Computed values

IrPtP4 in P21/c; r2SCAN meta-GGA; G-modulus: 133 GPa; elastic modulus (E): 325 GPa
CrB4 in Immm; r2SCAN meta-GGA; G-modulus: 274 GPa; elastic modulus (E): 623 GPa
rhombohedral Ti$_{4}$GeB$_{4}$N in R3m; r2SCAN meta-GGA; G-modulus: 172 GPa; elastic modulus (E): 410 GPa
NaFeO2 in Pna21; r2SCAN+U; G-modulus: 29 GPa; elastic modulus (E): 77 GPa
cubic MgPo in F-43m; r2SCAN meta-GGA; G-modulus: 12 GPa; elastic modulus (E): 31 GPa
cubic Na$_{6}$Fe$_{3}$(PO$_{4}$)$_{4}$ in I-43d; r2SCAN+U; G-modulus: 26 GPa; elastic modulus (E): 61 GPa
rhombohedral ordered W$_{0.125}$Mo$_{0.875}$O$_{3}$ in R3; r2SCAN+U; G-modulus: 27 GPa; elastic modulus (E): 64 GPa
ε-Cu$_{3}$Sb; r2SCAN meta-GGA; G-modulus: 25 GPa; elastic modulus (E): 70 GPa
rhombohedral Ca$_{3}$GeTe$_{4}$ in R-3m; r2SCAN meta-GGA; G-modulus: 28 GPa; elastic modulus (E): 69 GPa
monoclinic Zr$_{2}$Al$_{5}$Si in C2/m; r2SCAN meta-GGA; G-modulus: 97 GPa; elastic modulus (E): 226 GPa
orthorhombic NaAlSi$_{5}$ in Cmc2$_{1}$; r2SCAN+rVV10; G-modulus: 45 GPa; elastic modulus (E): 112 GPa
triclinic KCoMn$_{2}$O$_{6}$ in P-1; r2SCAN+U; G-modulus: 50 GPa; elastic modulus (E): 132 GPa
monoclinic Ca$_{2}$Sn$_{2}$Te$_{3}$Se in P2$_{1}$/m; r2SCAN+rVV10; G-modulus: 29 GPa; elastic modulus (E): 72 GPa
hexagonal Hf$_{3}$BeB$_{5}$ in P-62m; r2SCAN meta-GGA; G-modulus: 234 GPa; elastic modulus (E): 525 GPa
rhombohedral RbGeH$_{3}$ in R3m; r2SCAN+rVV10; G-modulus: 4 GPa; elastic modulus (E): 12 GPa
orthorhombic Hg(NH$_{2}$)Cl in Pmma; r2SCAN+rVV10; G-modulus: 10 GPa; elastic modulus (E): 28 GPa
monoclinic In$_{16}$O$_{17}$ in Cm; r2SCAN meta-GGA; G-modulus: 27 GPa; elastic modulus (E): 73 GPa
InI in Fm-3m; r2SCAN+rVV10; G-modulus: 6 GPa; elastic modulus (E): 17 GPa
Ca2(CO3)F2 in Pbcn; r2SCAN meta-GGA; G-modulus: 36 GPa; elastic modulus (E): 95 GPa
monoclinic LiPrO$_{2}$ in P2$_{1}$/c; r2SCAN meta-GGA; G-modulus: 61 GPa; elastic modulus (E): 155 GPa
trigonal GaGe$_{2}$SbTe$_{6}$ in P-31c; r2SCAN+rVV10; G-modulus: 15 GPa; elastic modulus (E): 38 GPa
TaMo8Fe in P4/m; r2SCAN meta-GGA; G-modulus: 114 GPa; elastic modulus (E): 296 GPa
Se11S in P2; r2SCAN+rVV10; G-modulus: 11 GPa; elastic modulus (E): 28 GPa
tetragonal CdMn$_{3}$In$_{8}$O$_{16}$ in P-4m2; r2SCAN+U; G-modulus: 53 GPa; elastic modulus (E): 142 GPa